Calculated properties

When rhombohedral Sr2NH (strontium nitride hydride) [R-3m, #166] is calculated with r2SCAN+rVV10, the density is 4.05 g/cm³, the energy above competing phases is -36 meV/atom and the cohesive energy is 3.56 eV/atom.